## Sr2Pd6SnB in R-3m
r²SCAN results
wavelength (dip in reflectance): 720 nm
reflectance (dip in reflectance): 44 %

## Sc2As in P-62m
r²SCAN results
wavelength (dip in reflectance): 490 nm
reflectance (dip in reflectance): 32 %